First-principles data

DD-PBE0 on HSE06 geometries gives Nb on Hf's site next to a vacancy of O in monoclinic HfO2 (P21/c) (charge +2, spin 1/2, on the O site with 3 Hf at a mean 2.08 Å, about C1 symmetry, nucleus: Hf with 7 O at 2.04 to 2.30 Å, 3.48 Å from the atom with the most spin) (remark: hardly checked against measurements for such a metal; the isotropic part lacks core polarization) an isotropic ¹⁷⁷Hf hyperfine coupling a of 20.2 MHz and an axial ¹⁷⁷Hf hyperfine coupling b (A∥ = a + 2b) of 0.86 MHz.